| crystal | space group | functional | result |
|---|---|---|---|
| Sc6IrTe2 | P-62m | r2SCAN | ħω_p 1.86 eV; rms Fermi velocity ⟨v_F²⟩^(1/2) 1.81 ×10⁵ m/s; product of resistivity and mean free path 28.7 ×10⁻¹⁶ Ω m²; lowest free-carrier plasma energy 1.36 eV; ħω_p (max) 2.58 eV; ρ$_{0λ}$ along the best axis 15.5 ×10⁻¹⁶ Ω m² |
| NaBC4N4 | Fd-3m | r2SCAN | formation enthalpy 0.01 eV atom⁻¹ |
| NbIrSr$_{2}$O$_{6}$ | C2/m, No. 12 | r2SCAN | average Bader charge of Sr 1.64 e; average Bader charge of Ir 1.54 e; average Bader charge of Nb 2.76 e; average Bader charge of O -1.26 e |
| SrCu5P3 | Cmcm | r2SCAN | volume-specific absorption cross-section σ$_{abs}$/V of a small sphere in H₂O (400–700 nm) 13 μm²/μm³; volume-specific absorption cross-section σ$_{abs}$/V of a small sphere in H₂O (700–1350 nm) 11 μm²/μm³ |